First-principles data

With HSE06 ΔSCF on r2SCAN geometries, we obtain for interstitial H next to interstitial O in InGaZnO4 in P2/m (Ga and Zn ordered in rows, charge -1, atom: O with 1 H at 0.96 Å, 1 Ga at 1.92 Å, 2 Zn at 1.93 to 1.94 Å and 3 O at 2.35 to 2.40 Å, part of the defect) (remark: such values missed their lab check) an O 1s BE shift referenced to the mean over O sites in the pristine host of 0.19 eV.
Calculations on an O atom (neighbours In at 2.13 Å (which has 6 O), In at 2.25 Å (5 O), In at 2.28 Å (6 O), In at 2.30 Å (6 O)) in In-Ga-Zn oxide (amorphous, 5:1:3 metal atomic ratio) (defect-free, melt-quenched sample 2) with HSE06 ΔSCF on r2SCAN geometries (remark: not checked against measurements; a learned potential made the glass) yield an O 1s chemical shift in binding energy, referenced to the average of all O sites in the defect-free film of -0.59 eV.
With RPBE ΔSCF on r2SCAN+rVV10 geometries, we obtain for an O atom (bonded to C, and to Ir of the surface) of intact adsorbed CoCp(CO)2 on bare Ir(111) (coverage 0.98 per nm²) (remark: not checked against measurements; partly dissociated, with a bond stretched by over 18%; at best metastable, as a reacted form is lower) a core-level O 1s binding-energy shift (relative to O bonded to C in gaseous CoCp(CO)2, after adding the adsorbate-free surface's work function) of -3.07 eV.
With r2SCAN ΔSCF, we obtain for an O atom (of a hydroxyl; neighbours Zn at 1.98 Å (which has 5 O), Ga at 2.02 Å (5 O); H at 0.964 Å; 0.96 Å from the defect) at interstitial H (charge -1; as a hydroxyl; nearest metals Zn at 2.5 Å, Ga at 2.5 Å, In at 2.6 Å, Zn at 2.6 Å and Zn at 2.9 Å) in In-Ga-Zn oxide (amorphous, 1:3:6 metal atomic ratio) (remark: a learned potential made the glass; metals trap two of the electrons, and in HSE06 such forms are almost never as stable as charge +1; includes a lasting rearrangement of the glass; without the cell's charged background, about 0.2 eV higher per unit of positive charge) an O 1s chemical shift in binding energy, referenced to the average of all O sites in the defect-free film of 0.55 eV.
Calculations on an O atom (bonded to N, and to 2 Mo of the surface) of intact adsorbed NO on bare Mo(110) (coverage 0.89 per nm²) with RPBE ΔSCF on r2SCAN+rVV10 geometries (remark: not checked against measurements) yield a XPS chemical shift of O 1s vs. O bonded to 2 H in H2O(g) (adsorbate-free surface work function added) of -4.08 eV.
Calculations on an O atom (in ClMoO2; bonded to Mo; accepting an H bond from O; one of 2 alike) of the adsorbed product of the step O-H* + MoO2Cl2 → O-MoO2Cl* + HCl on Si0.5Ge0.5(100) with OH and H coadsorbed at the Si and Ge sites, respectively, of every dimer, on alternate sides of the row (surface concentration Γ = 0.82 nm⁻²) with HSE06 ΔSCF on r2SCAN+rVV10 geometries (remark: not checked against measurements; one random arrangement of the alloy; the product may have lower forms; less sure, as electrons probably drifted into a level that the hole pulls down) yield an O 1s core-level shift with respect to Mo-bound O in gaseous MoO2Cl2 of -2.78 eV.
Calculations on an O atom (in C2H6O2Si; bonded to C and Si; accepting an H bond from O; one of 2 alike) of the adsorbed product of the step O-Si(nPr)(OMe)2* + H → O-Si(OMe)2* + C3H8 (earlier: Si(nPr)(OMe)3 binds at O-H and loses OMe as MeOH) on (101) face of alpha-cristobalite SiO2 carrying 4.9 hydroxyls per square nanometre as single silanols (surface concentration Γ = 0.61 nm⁻²) with r2SCAN ΔSCF on r2SCAN+rVV10 geometries (remark: not checked against measurements; the product may have lower forms) yield a core-level O 1s binding-energy shift (relative to O bonded to C and Si in gaseous Si(nPr)(OMe)3) of 0.63 eV, an initial-state part of the O 1s shift (relative to O bonded to C and Si in gaseous Si(nPr)(OMe)3) of 1.53 eV and a final-state (screening) part of the O 1s shift (relative to O bonded to C and Si in gaseous Si(nPr)(OMe)3) of -0.90 eV.
With HSE06 ΔSCF on r2SCAN geometries, we obtain for an O atom (neighbours In at 2.10 Å (which has 5 O), In at 2.16 Å (4 O), In at 2.26 Å (6 O), In at 2.45 Å (6 O); 2.27 Å from the defect) at an O vacancy (charge +2; the missing O was bonded to 3 In; nearest metals In at 2.1 Å, In at 2.2 Å, In at 2.3 Å, In at 3.2 Å and In at 3.3 Å) in In-Ga-Zn oxide (amorphous, 3:1:1 metal atomic ratio) (remark: not checked against measurements; a learned potential made the glass; without the cell's charged background, about 0.2 eV higher per unit of positive charge) an O 1s chemical shift in binding energy, referenced to the average of all O sites in the defect-free film of 0.27 eV.
Calculations on an O atom (bonded to 1 H at 0.97 Å, 1 Al at 1.94 Å, 1 Cu at 2.09 Å and 1 Ga at 2.10 Å; bonded to the added H and Cu; 0.7 Å into the amorphous InGaZnO4 from the interface) at Cu on Ga's site with added H (charge 0; spin moment 1 μB; 1.6 Å into the amorphous InGaZnO4 from the interface) in a stack of a-Al2O3/a-InGaZnO4 stack with PBEsol ΔSCF on HSE06 geometries (remark: atoms' shifts narrowly missed their lab check; one small model of the interface; the mean of any spin-split line) yield an EB − ⟨EB⟩ for O 1s (average taken inside the amorphous InGaZnO4 without the defect) of 1.21 eV.
Calculations on Mg on Zr's site in monoclinic ZrO2 in P21/c (charge -2, atom: O with 2 Zr at 2.00 to 2.09 Å and 1 Mg at 2.08 Å, 2.1 Å from the defect) with r2SCAN ΔSCF (remark: such values missed their lab check) yield an O 1s BE shift referenced to the same crystallographic site in the pristine host of -0.81 eV, an O 1s BE shift referenced to the mean over O sites in the pristine host of -1.04 eV, an initial-state contribution to the O 1s core-level shift relative to the same site in the perfect crystal of -0.86 eV and a core-hole screening component of the oxygen 1s XPS chemical shift vs. the same crystallographic site in the defect-free crystal of 0.05 eV.
Calculations on an O atom (neighbours In at 2.09 Å (which has 5 O), In at 2.18 Å (5 O), In at 2.29 Å (5 O), In at 2.45 Å (7 O); 2.47 Å from the defect) at an O vacancy holding one H (charge +1; as H on metal; the missing O was bonded to 3 In; nearest metals In at 1.6 Å, In at 2.2 Å, In at 2.4 Å, In at 3.1 Å and In at 3.8 Å) in In2O3 (amorphous) with HSE06 ΔSCF on r2SCAN geometries (remark: not checked against measurements; a learned potential made the glass; includes a lasting rearrangement of the glass; without the cell's charged background, about 0.2 eV higher per unit of positive charge) yield an O 1s chemical shift in binding energy, referenced to the average of all O sites in the defect-free film of 0.01 eV.
Calculations on an O atom (bonded to 3 Ga at 1.86 to 2.02 Å and 1 Zn at 2.12 Å; 6.3 Å into the amorphous InGa3Zn2O8 from the interface) in a stack of amorphous HfO2 on amorphous InGa3Zn2O8 with HSE06 ΔSCF (remark: atoms' shifts narrowly missed their lab check; one small model of the interface) yield a ΔEB(O 1s) referenced to the average line position inside the a-InGa3Zn2O8 layer of 1.06 eV.
With r2SCAN ΔSCF on HSE06 geometries, we obtain for an O atom (bonded to 3 Si at 1.75 to 1.92 Å; 2.6 Å from the defect's centre; 1.6 Å into the Si from the interface) at interstitial H (charge +1; 0.4 Å into the amorphous SiO2 from the interface) in a stack of SiO2 on Si(001) under 1.5% biaxial tension (remark: atoms' shifts narrowly missed their lab check; one small model of the interface; includes a wider rearrangement of the stack) a XPS binding-energy shift of O 1s from the same atom's defect-free value of 2.01 eV.
With LAK ΔSCF on r2SCAN geometries, we obtain for an O atom (bonded to 1 Ta at 2.12 Å and 3 Hf at 2.17 to 2.22 Å; 2.0 Å into the amorphous HfO2 from the electrode's outer plane) in a stack of amorphous HfO2 between TaN(001) electrodes (remark: atoms' shifts narrowly missed their lab check; one small model of the interface; the shift's zero is unsure by a few tenths of an eV) a ΔEB(O 1s) relative to the a-HfO2 average taken 3–5.5 Å from the metal electrode of 0.17 eV.
Calculations on an O atom (bonded to 3 Al at 1.74 to 1.93 Å; 4.2 Å into the amorphous Al2O3 from the interface) in a stack of a-ZrO2/a-Al2O3 stack with r2SCAN ΔSCF on HSE06 geometries (remark: atoms' shifts narrowly missed their lab check; one small model of the interface; includes this model's interface dipole) yield a ΔEB(O 1s) referenced to the average line position inside the a-ZrO2 layer of 1.03 eV.
With LAK ΔSCF on r2SCAN geometries, we obtain for an O atom (neighbours Ga at 1.87 Å (which has 4 O), In at 2.15 Å (6 O), In at 2.19 Å (5 O), In at 2.62 Å (5 O); 2.85 Å from the defect) at interstitial H (charge -1; as H on metal; nearest metals In at 1.7 Å, Ga at 2.6 Å, Zn at 2.7 Å, Ga at 2.8 Å and Zn at 3.1 Å) in In-Ga-Zn oxide (amorphous, 2:1:3 metal atomic ratio) (remark: not checked against measurements; a learned potential made the glass; usually not the lowest form at this charge; includes a lasting rearrangement of the glass; without the cell's charged background, about 0.2 eV higher per unit of positive charge) an O 1s chemical shift in binding energy, referenced to the average of all O sites in the defect-free film of 0.37 eV.
With r2SCAN ΔSCF on HSE06 geometries, we obtain for an O atom (bonded to 2 Si at 1.70 to 1.74 Å and 1 Hf at 2.27 Å; 3.7 Å from the defect's centre; 0.1 Å into the amorphous HfO2 from the interface) at an O vacancy (charge +2; 3.1 Å into the amorphous SiO2 from the interface) in a stack of amorphous HfO2 on amorphous SiO2 (remark: atoms' shifts narrowly missed their lab check; one small model of the interface; includes a wider rearrangement of the stack) a XPS binding-energy shift of O 1s from the same atom's defect-free value of 1.73 eV.
Calculations on an O atom (bonded to 1 Si at 1.61 Å and 1 Hf at 1.96 Å with an angle of 133°; 0.8 Å into the amorphous SiO2 from the SiO2/HfO2 interface nearest the channel's lower face) in a stack of HfO2/SiO2 on a (110)-oriented silicon substrate with PBEsol ΔSCF on HSE06 geometries (remark: atoms' shifts narrowly missed their lab check; one small model of the interface) yield an O 1s binding energy shift with respect to the average peak position within the amorphous SiO2 on the upper surface of the channel of -1.17 eV, an initial-state O 1s CLS vs. the mean line inside a-SiO2 on the upper channel face of -0.72 eV and an O 1s BE shift due to final-state effects, relative to the average line inside the amorphous SiO2 layer on the upper side of the channel of -0.45 eV.
With PBEsol ΔSCF on r2SCAN geometries, we obtain for the N(O) defect in HZO in Pc, monoclinic (polar orthorhombic phase, Hf and Zr in alternate (001) planes, charge -1, on the O site with 2 Hf at 2.12 to 2.24 Å and 2 Zr at 2.15 to 2.26 Å, atom: O with 2 Hf at 2.10 to 2.12 Å and 1 Zr at 2.14 Å, 4.2 Å from the defect) (remark: such values missed their lab check) an O 1s BE shift referenced to the same crystallographic site in the pristine host of -0.26 eV and an O 1s BE shift referenced to the mean over O sites in the pristine host of -0.49 eV.
With HSE06 ΔSCF on r2SCAN geometries, we obtain for an O atom (neighbours Ga at 1.86 Å (which has 5 O), Zn at 1.87 Å (4 O), In at 2.05 Å (5 O); 2.51 Å from the defect) at an O vacancy (charge +2; the missing O was bonded to 2 In and 2 Zn; nearest metals Zn at 2.2 Å, Zn at 2.4 Å, In at 2.5 Å, In at 2.7 Å and Ga at 2.9 Å) in In-Ga-Zn oxide (amorphous, 2:1:1 metal atomic ratio) (remark: not checked against measurements; a learned potential made the glass; includes a lasting rearrangement of the glass; without the cell's charged background, about 0.2 eV higher per unit of positive charge) an O 1s chemical shift in binding energy, referenced to the average of all O sites in the defect-free film of 0.12 eV.
With r2SCAN ΔSCF on r2SCAN+rVV10 geometries, we obtain for an O atom (bonded to C and Si, and to Hf of the surface) of intact adsorbed SiMe3(OEt) on amorphous HfO2 with 6.7 OH per nm² (coverage 0.84 per nm²) (remark: not checked against measurements; one small patch, and a learned potential made the glass) a core-level O 1s binding-energy shift (relative to O bonded to C and Si in gaseous SiMe3(OEt)) of -0.23 eV, an initial-state part of the O 1s shift (relative to O bonded to C and Si in gaseous SiMe3(OEt)) of 1.15 eV and a final-state (screening) part of the O 1s shift (relative to O bonded to C and Si in gaseous SiMe3(OEt)) of -1.38 eV.
With LAK ΔSCF on r2SCAN geometries, we obtain for an O atom (neighbours Ga at 1.83 Å (which has 4 O), Ga at 1.93 Å (4 O), In at 2.20 Å (5 O); 3.68 Å from the defect) at interstitial H (charge -1; as H on metal; nearest metals Ga at 1.8 Å, In at 1.8 Å, Zn at 2.5 Å, In at 2.8 Å and Ga at 2.8 Å) in In-Ga-Zn oxide (amorphous, 4:2:3 metal atomic ratio) (remark: not checked against measurements; a learned potential made the glass; usually not the lowest form at this charge; without the cell's charged background, about 0.2 eV higher per unit of positive charge) an O 1s chemical shift in binding energy, referenced to the average of all O sites in the defect-free film of 0.33 eV.
With HSE06 ΔSCF on r2SCAN geometries, we obtain for an O atom (neighbours In at 2.06 Å (which has 5 O), In at 2.11 Å (5 O), In at 2.11 Å (6 O); 2.98 Å from the defect) at an O vacancy holding one H (charge +1; as H on metal; the missing O was bonded to 4 In; nearest metals In at 2.1 Å, In at 2.2 Å, In at 2.3 Å, In at 2.6 Å and In at 3.5 Å) in In-Ga-Zn oxide (amorphous, 10:1:1 metal atomic ratio) (remark: not checked against measurements; a learned potential made the glass; without the cell's charged background, about 0.2 eV higher per unit of positive charge) an O 1s chemical shift in binding energy, referenced to the average of all O sites in the defect-free film of 0.02 eV.
With HSE06 ΔSCF on r2SCAN+rVV10 geometries, we obtain for an O atom (in OH; bonded to H, and to Si of the surface; one of 2 alike) of reacted H2O2 (split into 2 × OH (on Si)) on Si(111), with one H on each top Si atom (coverage 0.87 per nm²) (remark: not checked against measurements; other products may be lower) an O 1s core-level shift (CLS) referenced to the O with H and O as bonded neighbors in isolated gas-phase H2O2 of -4.33 eV.
Calculations on the V(O)–V(Al) pair in rhombohedral lanthanum aluminate (charge -1, atom: O with 1 Al at 1.83 Å and 4 La at 2.39 to 2.76 Å, 2.0 Å from the defect) with HSE06 ΔSCF on r2SCAN geometries (remark: such values missed their lab check) yield a ΔEB(O 1s) relative to the perfect crystal of -1.02 eV.
With r2SCAN ΔSCF, we obtain for the H(i)–Al(Si) pair in sinoite (disilicon dinitride oxide) (charge 0, atom: O with 1 Si at 1.59 Å and 1 Al at 1.70 Å, 1.7 Å from the defect) (remark: such values missed their lab check) a ΔEB(O 1s) relative to the perfect crystal of -0.94 eV, an initial-state O 1s binding-energy shift with respect to the pristine crystal of -0.93 eV and a ΔEB(O 1s) due to final-state effects (vs. the pristine host) of -0.01 eV.
With r2SCAN ΔSCF, we obtain for an O atom (bonded to 1 Al at 1.90 Å, 1 Ti at 1.92 Å and 1 Hf at 2.09 Å; bonded to the added Al; 1.5 Å into the amorphous HfO2 from the electrode's outer plane) at Al on N's site (0.7 Å outside the electrode's outer plane) in a stack of amorphous HfO2 layer between (001)-oriented TiN electrodes with an additional 5.2 oxygen atoms per square nanometre (remark: atoms' shifts narrowly missed their lab check; one small model of the interface; the stack has a lower, rebuilt form; includes a wider rearrangement of the stack; atoms move off their sites) a XPS binding-energy shift of O 1s from the same atom's defect-free value of 0.52 eV.
With PBEsol ΔSCF on r2SCAN geometries, we obtain for an O atom (bonded to 4 Hf at 2.10 to 2.22 Å; 3.2 Å from the defect's centre; 4.3 Å into the monoclinic HfO2(010) from the electrode's outer plane) at interstitial O (1.5 Å into the monoclinic HfO2(010) from the electrode's outer plane) in a stack of sandwich of m-phase HfO2(010) between tungsten (110) slabs (oxygen content raised by 5.6 atoms per nm²) (remark: atoms' shifts narrowly missed their lab check; one small model of the interface) a XPS binding-energy shift of O 1s from the same atom's defect-free value of 0.11 eV, a ΔEB^initial(O 1s) vs. the same atom without the defect of 0.12 eV and a final-state term of ΔEB(O 1s) relative to the same atom in the defect-free model of -0.01 eV.
Calculations on interstitial Zn in wurtzite ZnO in P63mc (charge +2, atom: O with 5 Zn at 2.03 to 2.14 Å, 2.0 Å from the defect) with PBEsol ΔSCF on r2SCAN geometries (remark: such values missed their lab check) yield a ΔEB(O 1s) relative to the perfect crystal of 1.03 eV.
Calculations on an O atom (in O2; bonded to O, and to 2 Ru of the surface) of reacted O3 (split into O (on Ru) and O2 (on Ru)) on Ru(0001), with a quarter layer of O in hcp hollows (2×2) (coverage 0.99 per nm²) with PBEsol ΔSCF on r2SCAN+rVV10 geometries (remark: not checked against measurements; other products may be lower) yield a core-level O 1s binding-energy shift (relative to O bonded to 2 O in gaseous O3, after adding the adsorbate-free surface's work function) of -10.45 eV.
With r2SCAN ΔSCF on HSE06 geometries, we obtain for an O atom (bonded to 2 Al at 1.75 to 1.84 Å and 1 In at 2.23 Å; 1.3 Å into the amorphous Al2O3 from the interface) in a stack of a-Al2O3/a-InGaZn4O7 stack (remark: atoms' shifts narrowly missed their lab check; one small model of the interface; includes this model's interface dipole) a ΔEB(O 1s) referenced to the average line position inside the a-InGaZn4O7 layer of 0.22 eV.
Calculations on an O atom (bonded to 2 Si at 1.59 to 1.62 Å with an angle of 133°; 4.9 Å from the defect's centre; 4.7 Å into the amorphous SiO2 from the interface) at an O vacancy (charge 0; 4.4 Å into the amorphous SiO2 from the interface) in a stack of atomistic model 2 of the all-amorphous SiO2-on-InGaZnO4 stack with HSE06 ΔSCF (remark: atoms' shifts narrowly missed their lab check; one small model of the interface; includes this model's interface dipole) yield an EB − ⟨EB⟩ for O 1s (average taken inside the amorphous InGaZnO4 without the defect) of 2.04 eV.